A (101̄0)-oriented surface of NiAs-type SnCu (7.1 Å film) was studied in DFT (PBEsol), where its nearest-neighbor distance averaged over all atoms equals 2.530 Å, its separation of the film's two opposite outermost atomic planes equals 5.358 Å and its minimum interatomic distance equals 2.463 Å.